DFT results

- aluminum nitride (AlN) (#216), (110) slab, 9.3 Å thick layer: PBEsol surface energy 2.44 J/m²
- manganese bismuth (MnBi) (#194), (11-20) slab, 6.3 Å thick layer: LDA work function 4.41 eV